DFT results

We ran scalar-relativistic MP2 on an isolated system of one neutral chromium atom and one neutral niobium atom (lowest electronic state found, head-on collision, by centre-of-mass energy) (remark: not checked against measurements) and found that its minimum approach distance at an energy of 100 eV is 0.986 angstrom, its minimum approach distance at an energy of 300 eV is 0.794 angstrom, its minimum approach distance at an energy of 1000 eV is 0.585 angstrom and its minimum approach distance at an energy of 3000 eV is 0.4048 angstrom.
We ran r2SCAN+rVV10//rev-vdW-DF2 on the bond-breaking step that turns adsorbed AlI<sub>3</sub> into adsorbed AlI<sub>2</sub> plus iodine adatom on Al/Ir-terminated IrAl(110) (remark: this method puts whole depositions too far uphill) and found that its ΔE of reaction with adsorbates at infinite separation is -0.07 eV.
We ran B2GP-PLYP-D3(BJ)//ωB97X-D3(BJ) on the gas-phase dissociative ionization e⁻ + CF3CF=CH2 → CF3 + CH2=CF⁺ + 2 e⁻ (parent molecule: 2,3,3,3-tetrafluoropropene) (remark: this method's mean absolute error is over its lab check's limit) and found that its thermochemical threshold at 0 K is 13.27 eV.
When the O self-interstitial in IGZO (InGaZnO<sub>4</sub>) [P2/m] (Ga and Zn ordered in rows, charge -2, atom: Ga with 5 O at 1.87 to 1.98 Å, 1.9 Å from the defect) is calculated with r2SCAN, the QTAIM atomic charge of Ga in the ground state is 1.91 e and the shift in the QTAIM atomic charge of Ga from its value in the defect-free crystal is -0.02 e.
We ran CCSD(T)//ωB97X-D3(BJ) on the reaction Rh(acac) + HCl → RhH(acac)Cl in the gas phase (acac: acetylacetonate) (remark: the same calculation in ωB97M-V missed its lab check on transition metals' reaction enthalpies; a ground state's spin is unsure) and found that its Δ<sub>r</sub>H(298 K) is -171.4 kJ mol⁻¹.
When the reactant complex of the gas-phase reaction Al(CH3CH(CH3)O)(CH3)2 + SiF(OH)(OSiH3)2 → Al(OSiF(OSiH3)2)(CH3)2 + CH3CH(CH3)OH (singlet; second reactant: a molecular model of a silanol beside a fluoride; surface modeled: silica) is calculated with PW6B95-D3(BJ)//ωB97X-D3(BJ) (remark: not checked against measurements), the enthalpy at 298 K with respect to the infinitely separated reactants is -92.7 kJ mol⁻¹.
When Ag on Sn's site in free-standing monolayer SnO is calculated with r2SCAN+rVV10 (remark: a lower bound, as the guest's own compounds aren't counted; not checked against measurements), the formation energy of the neutral defect under Sn-rich conditions, with μ_Ag referenced to fcc Ag is 3.06 eV and the formation energy of the neutral defect under O-rich conditions, with μ_Ag referenced to fcc Ag is 0.43 eV.
When an adsorbed Mo3 cluster on fully H-capped 4H-SiC(0001) (one Si–H bond per top-layer Si) (lowest form found, including any reaction with the surface) is calculated with rev-vdW-DF2 (remark: the same calculation in r2SCAN+rVV10 missed its lab check; it reacts with the surface, and a lower structure may well be missing), the cluster binding energy per atom vs. separated adatoms on the surface (positive = bound) is 2.06 eV, the ΔE per atom relative to bulk metal is 2.62 eV and the binding energy per atom relative to free atoms (positive = bound) is 4.14 eV.
We ran r2SCAN+rVV10//rev-vdW-DF2 on the decomposition of adsorbed HN(CH<sub>3</sub>)<sub>2</sub> to adsorbed N(CH<sub>3</sub>)<sub>2</sub> and adsorbed H on silicon-terminated HfSi(210) (indexed with b < c < a) (remark: not checked against measurements) and found that its ΔE of reaction with adsorbates at infinite separation is 0.51 eV.
We ran r2SCAN on the recoil ejection of N from the surface of clean HfN(100) surface (kick along the outward normal to the N atom, which has 5 N-Hf bonds to the surface and is outermost, 0.82 nm² cell at 0 K) and found that its mean length of its N-Hf bonds to the surface (before the kick) is 2.27 Å, its pre-recoil Bader charge Q<sub>B</sub> of the N that receives the kick is -1.91 e and its mean partial charge from Bader analysis on the hafnium attached to it before momentum transfer is 1.96 e.
When a free-standing (101) slab of tetragonal (P42/nmc) ZrO<sub>2</sub> with 6 cation layers (indexed on a 3.6 × 3.6 × 5.2 Å cell, bare, doped with 2 Al for Zr and 1 O vacancy per 45 Å² cell, dopants in the outermost cation layer) is calculated with LDA on r2SCAN+rVV10 geometries (remark: not checked against measurements), the solution energy E<sub>sol</sub> with respect to α-alumina and monoclinic ZrO<sub>2</sub> is 0.772 eV per Al and the dopant-induced shift in the vacuum-level step ΔE<sub>vac</sub> (dopant side minus far side) is 0.06 eV.
We ran scalar-relativistic r2SCAN on an isolated system of one neutral vanadium atom and one neutral germanium atom (lowest electronic state found, spin-unrestricted) and found that its net unpaired electron count at an internuclear distance of 0.6 Å is 1, its net unpaired electron count at an internuclear distance of 0.7 Å is 1, its net unpaired electron count at an internuclear distance of 0.8 Å is 1, its net unpaired electron count at an internuclear distance of 0.9 Å is 1, its net unpaired electron count at an internuclear distance of 1 Å is 1 and its net unpaired electron count at an internuclear distance of 1.1 Å is 3.
We ran r2SCAN+rVV10 with HSE06 band edges on a Zr dopant on a Mo site in 2H-molybdenum ditelluride (remark: less sure for a partly filled d or f shell) and found that its (0/−) charge transition level above the VBM is 0.39 eV, its (0/−) charge transition level below the CBM is 0.80 eV, its (−/2−) charge transition level above the VBM is 0.68 eV and its (−/2−) charge transition level below the CBM is 0.51 eV.
When HCOO adsorbed on Ru(0001) precovered with 1.9 (EtCp) per nm² (1.59 nm² cell) is calculated with optB88-vdW//rev-vdW-DF2 (remark: the same calculation in rev-vdW-DF2 missed its lab check on clean surfaces), the formation energy referenced to gas-phase H<sub>2</sub>O, CH<sub>4</sub> and H<sub>2</sub> is 0.35 eV.
When a C atom (in C13H17Hf; bonded to 3 H and Hf) of the adsorbed product of the step O-H* + Hf(MeCp)2Me(OMe) → O-Hf(MeCp)2Me* + MeOH on hydroxylated monoclinic HfO2(-111), with 2.3 terminal OH and 2.3 bridging OH per nm² (coverage 0.76 per nm²) is calculated with r2SCAN on r2SCAN+rVV10 geometries (remark: the product may have lower forms), the Q<sub>Bader</sub> of C (ground state) is -0.47 e, the atoms-in-molecules (AIM) charge on C with the core vacancy present and its charge counted is -1.26 e and the screening electrons gained by the adsorbate with the core hole (Bader count, which overstates charge transfer) is 0.15.
We ran harmonic transition-state theory on r2SCAN+rVV10//rev-vdW-DF2 on the decomposition of adsorbed SiH<sub>3</sub>N(C(CH<sub>3</sub>)(NCH<sub>3</sub>))(CH<sub>3</sub>) to adsorbed N,N'-dimethylacetamidinate and adsorbed SiH<sub>3</sub> over the Ni/Si-terminated (111) surface of NiSi (Me-amd: N,N'-dimethylacetamidinate) (remark: the same calculation in rev-vdW-DF2 missed its lab check on barriers; it probably has a faster way to split) and found that its base-10 logarithm of the forward reaction rate constant in s⁻¹ at 200 °C is 5.0, its base-10 logarithm of the forward reaction rate constant in s⁻¹ at 300 °C is 6.4, its base-10 logarithm of the forward reaction rate constant in s⁻¹ at 400 °C is 7.5, its log10(k<sub>rev</sub>/s⁻¹) at 300 °C, per site at unit coverages is 0.6 and its log10 of the fraction of gas-phase collisions with the surface that lead to reaction at 300 °C is 0.0.
When gaseous GaCl2(OH)⁻ (doublet, anion of: dichloro(hydroxo)gallium) is calculated with ωB97X-D3(BJ), the Hirshfeld charge on Ga is 0.17 e, the lowest Cl Hirshfeld atomic charge is -0.41 e, the most positive Cl net atomic charge by Hirshfeld partitioning is -0.40 e, the Hirshfeld charge of the hydroxo ligand is -0.36 e, the Hirshfeld spin population ρ<sub>spin</sub>(Ga) is 0.70 and the lowest integrated spin density on a single Cl atom (Hirshfeld partitioning) is 0.10.
When pseudomorphic Ti on Rh(100) is calculated with RPBE (remark: the same calculation in r2SCAN+rVV10 missed its lab check on wetting), the energy per atom to add ML 1, referenced to strain-free bulk metal (negative if wetting) is -0.62 eV, the layer-resolved formation energy per atom, ML 2, relative to unstrained bulk metal is -0.01 eV, the layer-resolved formation energy per atom, ML 3, relative to unstrained bulk metal is 0.03 eV, the excess surface energy of the monolayer-covered substrate over the bare substrate, bulk-metal reference is -1.33 J m⁻², the cohesive energy per atom of the first monolayer on the substrate, including film–substrate bonding, vs. free atoms (positive = bound) is 5.43 eV and the energy per atom for the first ML to go subsurface, under the outermost substrate layer is -1.06 eV.
When an ordered monolayer of the phosphonic acid C12H27O3P (R-PO(OH)2 → RPO3H* + ½ H2, R = dodecyl) on adsorbate-free Cu(100) surface (4.51 molecules per nm², 2 per cell) is calculated with optB88-vdW on rev-vdW-DF2 geometries (remark: not checked against measurements; noisy by about 0.05 eV), the φ (uncoated substrate) is 4.85 eV.
We ran r2SCAN+rVV10 on a gain peak (mostly the antisymmetric deformation of CH3 bonded to Si) in the infrared difference spectrum (after less before, reacting groups only, field normal to the surface, 20 cm-1 line width) of the step Si-H* + SiMe3Cl → Si-SiMe3* + HCl on Si(100)-(2×1), with one H on each dimer atom (1.2 nm² cell) (remark: the product may have lower forms) and found that its wave number (harmonic) is 1451 cm-1.
We ran rev-vdW-DF2 on r2SCAN+rVV10 geometries on one Bi atom on free-standing monolayer 1T-PtSe2 with one Pt vacancy (remark: not checked against measurements) and found that its out-of-plane diffusion barrier across the sheet from the top side, from the landing site is 1.17 eV and its energy barrier for penetration through the sheet from below, measured from the landing site is 2.55 eV.
We ran optB88-vdW//rev-vdW-DF2 on an adlayer of CH3O on Mo(110) (1.12 nm² cell) and found that its coverage-dependent average formation energy per adsorbate, θ = 11.6 nm⁻², relative to CH<sub>4</sub>, H<sub>2</sub>O and H<sub>2</sub> in the gas phase is 0.20 eV and its coverage-dependent average formation energy per adsorbate, θ = 12.5 nm⁻², relative to CH<sub>4</sub>, H<sub>2</sub>O and H<sub>2</sub> in the gas phase is 0.38 eV.
We ran LDA on wurtzite-type Al<sub>0.75</sub>Sc<sub>0.25</sub>N with yttrium substituted on 2.08% of the cation sites (stress-free, one quasi-random Al35Sc12YN48 cell) (remark: the same calculation in r2SCAN+rVV10 missed its lab check) and found that its basal-plane high-frequency permittivity ε<sub>∞</sub>,11, 3 ∥ c is 5.23 and its out-of-plane optical dielectric constant (parallel to c) is 5.47.
When an In atom (bonded to 4 O at 2.01 to 2.13 Å) in amorphous ternary oxide containing indium and zinc in a mole ratio of 5 to 1 (defect-free, quenched sample 1) is calculated with r2SCAN with semicore states (remark: such values missed their lab check, which had only other elements; a learned potential made the glass), the ¹¹⁵In NQCC (C_Q) is 343 MHz.
When the gas-phase reaction SiCl3CH3 → SiCl2CH3 + Cl is calculated with a collision-limit estimate on ωB97M-V//PBE0-D3(BJ) with Lindemann falloff (remark: not checked against measurements), the log10(k<sub>max</sub> / s⁻¹) at 300 °C in 100 Pa N<sub>2</sub>, with k<sub>max</sub> an upper bound on the rate constant is -25.6.
We ran r2SCAN on an O atom (bonded to 3 In; 2.82 Å from the defect) at interstitial H (charge -1; as H on metal; nearest metals In at 1.8 Å, In at 2.0 Å, In at 3.1 Å, In at 3.4 Å and In at 3.4 Å) in amorphous In2O3 (remark: such values missed their lab check; a learned potential made the glass; usually not the lowest form at this charge; includes a lasting rearrangement of the glass) and found that its ¹⁷O NMR quadrupolar coupling parameter C_Q is 4.47 MHz and its electric field gradient asymmetry parameter is 0.44.
When the reaction O-H* + RuO4 → O* and (RuO4·H)* on Mo native oxide, modeled as a-MoO<sub>3</sub> with 4.1 OH/nm² (1.46 nm² cell) is calculated with rev-vdW-DF2//r2SCAN+rVV10 (remark: r2SCAN+rVV10 missed its lab check on barriers; a lower path may exist; one patch of a glass that a learned potential made), the E<sub>TS</sub> − E<sub>IS</sub>, with the adsorbed state as initial state (IS) is 1.12 eV and the E<sub>TS</sub> − E(separated reactants) is 0.77 eV.
We ran PBEsol at r2SCAN's lattice on a N dopant on an O site neighboring a vacant O site in HZO (HfZrO<sub>4</sub>) [Pc] (polar orthorhombic phase, Hf and Zr in alternate (001) planes, charge +3, at a 3-fold site of O, C1 symmetry) and found that its nitrogen–oxygen bond distance in the defect center is 1.494 angstrom.
When a vacant Al site in corundum (aluminum oxide) (charge +2, spin 3/2, about C1 symmetry, nucleus: Al with 6 O at 1.82 to 1.99 Å, 1.94 Å from the atom with the most spin) is calculated with HSE06 (remark: a lower, rearranged state exists; the state is in doubt; the isotropic part lacks core polarization), the ²⁷Al Fermi contact coupling A<sub>iso</sub> is -7.91 MHz and the ²⁷Al anisotropic hyperfine constant b (A∥ = a + 2b) is 0.44 MHz.
When the reaction Si-N + HF → Si-F + H-N of one molecule with one Si-N bond in glassy Si<sub>2</sub>N<sub>2</sub>O (at one 1.75 Å bond picked as typical, with the attacked Si bonded to 2 O and 2 N, and the leaving N to 3 Si at angles of 131° and 132° to the bond, in the product) is calculated with r2SCAN+rVV10 (remark: a learned potential made the glass), the Si···N separation of the attacked centre and the leaving atom is 3.21 angstrom, the distance of the molecule's fluorine atom from the attacked silicon atom is 1.58 angstrom, the r(F_mol···H_transferred) is 2.39 angstrom and the leaving N–transferred H separation is 1.01 angstrom.
We ran B2GP-PLYP-D3(BJ)//ωB97X-D3(BJ) on O atom loss from gaseous FeOF to form FeF (remark: not checked against measurements; a ground state's spin is unsure) and found that its bond dissociation energy D_0 is 4.42 eV.
We ran r2SCAN on V_O in amorphous In-Ga-Zn-O (In:Ga:Zn = 3:1:1 at. ratio) (168-atom sample no. 1, Fermi level at the conduction band minimum, against ½O2) (remark: a learned potential made the glass; not checked against measurements) and found that its defect formation energy at the lowest-energy site, q = +2 is 1.52 eV and its defect formation energy at the lowest-energy site, q = 0 is 2.82 eV.